DFT results

Calculations on FeMnMgCl<sub>6</sub> [Pnn2] with r2SCAN+U yield a formation energy from the elements of -1.64 eV atom⁻¹. Experiment gives SnCl2 (Pnma) a formation enthalpy of -325 kJ/mol, or -1.12 eV/atom (298 K). With r2SCAN+rVV10, we obtain for SnCl2 [P31m] a formation energy from the elements of -1.19 eV atom⁻¹. Calculations on VCuRb<sub>2</sub>S<sub>4</sub> [C2] with r2SCAN+rVV10 yield a formation energy from the elements of -1.16 eV atom⁻¹. Experimentally, GeO2 (phase not stated) has a formation enthalpy of -128.1 kcal/mol, or -1.852 eV/atom (298 K, apparently amorphous form, combustion calorimetry). Calculations on germanium dioxide [R32] with r2SCAN meta-GGA yield a formation energy from the elements of -1.70 eV atom⁻¹. Calculations on AuCdRbS<sub>2</sub> [Pcca] with GGA-PBE yield a formation energy from the elements of -0.72 eV atom⁻¹. Calculations on CdRbGeAs<sub>2</sub> [P-1] with r2SCAN+rVV10 yield a formation energy from the elements of -0.40 eV atom⁻¹. Calculations on NiPbCs<sub>2</sub>Br<sub>6</sub> [P-6m2] with r2SCAN meta-GGA yield a formation energy from the elements of -1.36 eV atom⁻¹. In experiments on SiC (F-43m), the formation enthalpy is -65.3 kJ/mol (cubic, beta, 298.15 K). Calculations on 3C-silicon carbide with r2SCAN meta-GGA yield a formation energy from the elements of -0.30 eV atom⁻¹. Calculations on MoCuLiO<sub>4</sub> [I-4] with GGA-PBE yield a formation energy from the elements of -1.69 eV atom⁻¹. With GGA-PBE, we obtain for Co<sub>3</sub>Mn<sub>2</sub>Sb<sub>2</sub> [R3m] a formation energy from the elements of -0.08 eV atom⁻¹. Calculations on CrCaF<sub>5</sub> [C2/c] with r2SCAN+rVV10 yield a formation energy from the elements of -3.61 eV atom⁻¹. With r2SCAN meta-GGA, we obtain for WGdB<sub>3</sub> [P2<sub>1</sub>/m] a formation energy from the elements of -0.56 eV atom⁻¹.